Calculations on aluminium arsenate in I4̄, tetragonal with diffusion Monte Carlo on cohesion (with LDA's fixed nodes) yield an E_coh (DMC) of 5.19 eV per atom.
With diffusion Monte Carlo on cohesion (with LDA's fixed nodes), we obtain for CrVO4-type aluminum orthophosphate an E_coh (DMC) of 5.84 eV per atom.
Calculations on icosahedral boron arsenide (B₆As) with diffusion Monte Carlo on cohesion (with LDA's fixed nodes) yield an E_coh (DMC) of 5.80 eV per atom.
Calculations on SiTe4 in P-4 with diffusion Monte Carlo on cohesion (with LDA's fixed nodes) yield an E_coh (DMC) of 2.79 eV per atom.
With diffusion Monte Carlo on cohesion (with LDA's fixed nodes), we obtain for rhombohedral boron carbide an E_coh (DMC) of 6.36 eV per atom. When it is measured, the cohesive energy is 6.36 eV per atom (rhombohedral, atomization energy from thermochemical data at 298 K).
Calculations on Be2AlF7 in R-3 with diffusion Monte Carlo on cohesion (with LDA's fixed nodes) yield an E_coh (DMC) of 5.34 eV per atom.
With diffusion Monte Carlo on cohesion (with LDA's fixed nodes), we obtain for Zr(HPO4)F2 in C2/m an E_coh (DMC) of 5.57 eV per atom.
Calculations on Be₁₃Si₃B₆C₂ in P1, triclinic with diffusion Monte Carlo on cohesion (with LDA's fixed nodes) yield an E_coh (DMC) of 4.53 eV per atom.
Calculations on beryllium scandium nitride (Be₃ScN₃) in P6₃/mmc, hexagonal with diffusion Monte Carlo on cohesion (with LDA's fixed nodes) yield an E_coh (DMC) of 5.49 eV per atom.
Calculations on barium beryllium phosphide (Ba₂BeP₂) in Ibam, orthorhombic with diffusion Monte Carlo on cohesion (with LDA's fixed nodes) yield an E_coh (DMC) of 3.79 eV per atom.
With diffusion Monte Carlo on cohesion (with LDA's fixed nodes), we obtain for Rb₄SiCl₃ in I4̄3m, cubic an E_coh (DMC) of 3.21 eV per atom.
With diffusion Monte Carlo on cohesion (with LDA's fixed nodes), we obtain for Ruddlesden-Popper ZrBa₂O₄ an E_coh (DMC) of 6.42 eV per atom.
With diffusion Monte Carlo on cohesion (with LDA's fixed nodes), we obtain for Be₃₇Si₅P₂₆ in C222, orthorhombic an E_coh (DMC) of 3.71 eV per atom.
Calculations on arsenic(III) selenide in Pbcn, orthorhombic with diffusion Monte Carlo on cohesion (with LDA's fixed nodes) yield an E_coh (DMC) of 2.74 eV per atom. When As2Se3 (phase not stated) is measured, the cohesive energy is 2.93 eV per atom (heats of formation).